Computed values

[r2SCAN+rVV10] HfO₂:Mn (Pca2₁, 3.12% cation-site substitution, 1.56% of O sites vacant for charge balance), cell and ions relaxed to zero stress, single Hf₃₁MnO₆₃ SQS cell, single-domain state, 1 along the long axis, 3 along P measured from the fluorite phase (remark: not checked against measurements): elastic stiffness C11 = 395 GPa, elastic stiffness C22 = 400 GPa, elastic stiffness C33 = 399 GPa, elastic stiffness C23 = 132 GPa, elastic stiffness C13 = 119 GPa, elastic stiffness C12 = 152 GPa
[r2SCAN+rVV10//rev-vdW-DF2] reaction Zr(Cp)* + H* → Zr* + CpH* on Si-terminated ZrSi2(021) (axes c < a < b) (remark: the same calculation in rev-vdW-DF2 missed its lab check; only an estimate, as no saddle converged): activation energy Ea (reference: reactants adsorbed separately) = 3.79 eV
[transition-state theory on rev-vdW-DF2//r2SCAN+rVV10] otherwise clean Si(001)-(2×1) with all first-layer atoms being Ge, reaction SiH2* → SiH* + H* (decomposition of an adsorbed fragment; the group's H moves to a surface Ge atom that is two bonds from its site) bridging the two atoms of one dimer (Ge and Ge), lateral cell area of 2.36 nm² (remark: r2SCAN+rVV10 missed its lab check on barriers; the path was followed in a higher electronic state): log10 of the rate coefficient for crossing the barrier, in s⁻¹, at 400 °C = 3.8, log10 of the rate coefficient for crossing the barrier, in s⁻¹, at 600 °C = 5.9, log10 of the rate coefficient for crossing the barrier, in s⁻¹, at 800 °C = 7.2, log10 of the rate coefficient for crossing the barrier, in s⁻¹, at 1000 °C = 8.1
[PBEsol] HfBi₂ (Pnnm), structure optimized with r2SCAN, axes chosen so that b > a > c (remark: without dispersion, so weakly bound layers or chains may lie too far apart): average Fermi velocity = 3.63 ×10⁵ m/s
[r2SCAN] GaN (P6₃mc), wurtzite, (101̄0)[1̄21̄0] shear, all other stress components relaxed: d(Ga–N) of the most stretched bond at shear strain γ = 17.5% = 1.989 Å, d(Ga–N) of the most stretched bond at shear strain γ = 21% = 1.998 Å, d(Ga–N) of the most stretched bond at shear strain γ = 24.5% = 2.008 Å, d(Ga–N) of the most stretched bond at shear strain γ = 28% = 2.019 Å, d(Ga–N) of the most stretched bond at shear strain γ = 31.5% = 2.027 Å
[RPBE at r2SCAN's lattice] HfSiO₄ (I4₁/amd), antisite silicon on the hafnium sublattice, C1 geometry, q = -1: average distance between the defect Si atom and 3 neighboring O atoms = 1.821 Å
[r2SCAN] V_Pd on the Pd/Si-terminated (101̄0) surface of Fe₂P-type Pd₂Si, without reconstruction, thermodynamically most stable termination (remark: this method missed its lab check on pure metals' adatoms; the crystal distorts easily, so it may depend on the cell): barrier height for migration along the [001] direction = 0.58 eV, activation energy for diffusion along [001] (formation + migration), stoichiometric crystal at 300 °C = 0.88 eV
[PBE0-D3(BJ)//ωB97X-D3(BJ)] gaseous Ru(CO)(PH3)⁺, doublet, cation of: carbonyl(phosphine)ruthenium: quartet–doublet electronic energy gap (EQ − ED) = 0.31 eV
[ωB97M-V//ωB97X-D3(BJ)] electron-attachment-induced cleavage of vapor-phase BF₂(OH₂) into neutral BF(OH₂) and the atomic fluorine anion (remark: not checked against measurements; a ligand is only loosely held, with no true bond): reaction threshold energy from thermochemistry at 0 K = 1.56 eV
[r2SCAN+rVV10] Pca2_1 Hf₀.₅Zr₀.₅O₂ (101) slab in vacuum (8 cation layers), polar axis along c, alternating Hf and Zr planes, 1 H₂O adsorbed per 37 Å² surface cell on each side (remark: not checked against measurements; it may have no barrier to the lower form; only metastable): average bond length d_avg of O coordinated to 3 metal atoms at the surface with positive polarization charge = 2.12 Å, mean Bader partial charge on oxygen atoms bridging 3 cations at the face toward which the polarization points = -1.31 e, ⟨d(M–OH)⟩ for OH bound to 1 cation on the P+ face = 2.01 Å, avg. Bader partial charge of OH (bound to 1 cation, positive polar surface) = -0.68 e, average M–OH distance for OH bridging 2 metal centers on the P+ side = 2.20 Å, mean q_Bader of OH bound to 2 cations (P+ surface) = -0.70 e
[PBE0-D3(BJ) on r2SCAN+rVV10 geometries] amorphous hydrogenated silicon carbonitride (a-SiCN:H) containing 21 at.% hydrogen (Si₄₆N₃₂C₂₆H₂₈ model), reaction Si-N + HF → Si-F + H-N of one molecule with one Si-N bond, one representative scissile bond of 1.79 Å making angles of 116° and 120° at N, first shells: 3 N and 1 C around the attacked Si, 3 Si around the leaving N (remark: not checked against measurements; the glass is a bond-switching model; this glass's gap and easiest reactions may be those of defects): pre-reaction complex (PRC) formation energy from the free gas molecule and the empty glass host = -0.63 eV
[harmonic transition-state theory on rev-vdW-DF2] the reaction Mo((CH3)3CN)2(N(CH3)2)2* → Mo((CH3)3CN)2(CH3NCH2)(N(CH3)2)* + H* on Mo(110) (remark: this method missed its lab check on barriers): log₁₀ of the forward rate constant kf (s⁻¹) at 200 °C = 9.9, log₁₀ of the forward rate constant kf (s⁻¹) at 300 °C = 10.5, log₁₀ of the forward rate constant kf (s⁻¹) at 400 °C = 10.9, lg(k_rev/s⁻¹) at 300 °C, site-normalised, unit coverages = 0.7, log₁₀ of the surface reaction probability per collision from the gas phase at 300 °C = 0.0